DFT results

Formula & Symmetry & System & Functional & Remark & Result \\
\hline
amorphous InGaZnO4 (cooled at 270 K/ps) & - & O atom (neighbours Ga at 1.78 Å (which has 4 O), Ga at 1.95 Å (5 O), Ga at 1.96 Å (5 O)), defect-free, quenched sample 7, 1 eV broadening, energy scale calibrated to ZnO's measured peak & r²SCAN with half a core hole & such values missed their lab check; a learned potential made the glass & O K-edge XANES onset energy at σ = 0.25 Mb 532.92 eV; O K-edge absorption centroid position in the 528–548 eV window 539.30 eV; position of the 1st of 4 absorption peaks at the O K edge 535.4 eV; energy of the 2nd of 4 maxima in the oxygen K-edge X-ray absorption spectrum 537.7 eV; O K-edge absorption peak energy (3rd of 4 peaks) 540.4 eV; oxygen K-edge absorption peak energy (4th of 4 peaks) 544.0 eV \\
substrate-free HfO$_2$ film 8 cation layers thick, cut parallel to the (011) plane of the non-polar Pbcn crystal & - & top and bottom surfaces each with 2 H$_2$O added per 38 Å², Miller indices of the 4.9 × 5.7 × 5.2 Å cell & r²SCAN+rVV10 & not checked against measurements; sensitive to the arrangement of H & mean cation Bader charge Q$_B$ in cation layer 1 from the higher-vacuum-level side 2.64 e; mean cation Bader charge Q$_B$ in cation layer 2 from the higher-vacuum-level side 2.67 e; mean cation Bader charge Q$_B$ in cation layer 3 from the higher-vacuum-level side 2.67 e; mean cation Bader charge Q$_B$ in cation layer 4 from the higher-vacuum-level side 2.67 e; mean cation Bader charge Q$_B$ in cation layer 5 from the higher-vacuum-level side 2.67 e; mean cation Bader charge Q$_B$ in cation layer 6 from the higher-vacuum-level side 2.67 e \\
wurtzite gallium(III) nitride & #186 & (V$_{Ga}$–Be$_{Ga}$) defect complex, charge -2, spin 1, about C1 symmetry, nucleus: Ga with 4 N at 1.92 to 1.95 Å, 3.94 Å from the atom with the most spin & DD-PBE0 on HSE06 geometries & the isotropic part lacks core polarization & isotropic hyperfine parameter a(⁶⁹Ga) -46.7 MHz; dipolar hyperfine coupling T(⁶⁹Ga) (A∥ = A$_{iso}$ + 2T) 1.61 MHz \\
interstitial F atom at the commensurate interface between the Si-terminated (111) surfaces of CoSi$_2$ and 3C-SiC & - & 1.10 nm² of interface per solute atom, surface cell ratio 9:13, relative rotation 13.9°, residual SiC strain 1.5% / 1.5% & DFT (r2SCAN) & not checked against measurements; an idealized interface, with no sites tried inside the SiC & free-surface segregation energy from its most stable form, which pushes one Co off its site into an interstice, in bulk CoSi2 (negative if bound) (solute on the CoSi2 fracture surface) -3.15 eV \\